Compound & Space group & Functional & Result \\
\hline
LiCrPBr & P3m1 & SevenNet-l3i5 (machine-learned potential) & bulk modulus B 42 GPa \\
Al$_{5}$W & P6$_{3}$22 & r2SCAN & density of states within about 0.4 eV of the Fermi energy 0.177 states/eV per atom \\